At the r²SCAN+rVV10 level, a free-standing ZrO$_{2}$ slab (parent phase: monoclinic P21/c, orientation: ($\bar{1}$11), cation layers: 5) (HF adsorbed on both faces, 4 per 44 Å² on each) (remark: not checked against measurements) shows a percentage change from bulk in the separation of cation layers 2 and 3 (labelled from the surface inwards, mean of upper and lower faces) of 0.6 %.